DFT results

Crystal  Space group  Theory  Volume [Å³/atom]
Ga1 O7 Sc1 Si2  No. 5  r2SCAN  10.9
Br3 Cs1 In1  No. 225  PET-OMat-S (machine-learned potential)  40.0
Cu2RhSe4  P2/m  PET-OMat-S (machine-learned potential)  19.5
C1 S1 Sc4 Se2  No. 65  PET-MAD-S 1.6 (machine-learned potential)  18.0